With PBEsol, we obtain for ordered PbS₀.₂₅Se₀.₇₅ (P6̄m2, hexagonal) (remark: without LO-TO splitting) a highest optical phonon frequency at Γ of 176 cm⁻¹.

With PET-OMAD-S (machine-learned potential), we obtain for ordered AlAs₀.₅Sb₀.₅ (P3m1, trigonal) (+2% (0001) biaxial strain) (remark: without LO-TO splitting) a highest optical phonon frequency at Γ of 338 cm⁻¹.